Compound, Symmetry, Theory, Unscreened plasma frequency [eV], Root-mean-square Fermi velocity [×10⁵ m/s], ρλ [×10⁻¹⁶ Ω m²], Smallest principal plasma frequency [eV], Highest plasma frequency ωp in any direction [eV], Resistivity–mean free path product along the best axis [×10⁻¹⁶ Ω m²]
Sc2Pt4Al3, Cmce, r2SCAN, 3.11, 3.87, 21.6, 2.68, 3.52, 17.4
La6PtSe5, C2/m, r²SCAN+rVV10, 1.66, 2.67, 51.0, 1.54, 1.78, 44.1